First-principles data

r²SCAN predicts that the hexagonal Ba2Cd6Sn3(20-21) surface [P-62m] has an electron work function of 3.50 eV.
r²SCAN gives ZrAl3C3 [P63/mmc] a magnetization M of 0.00 μB/atom.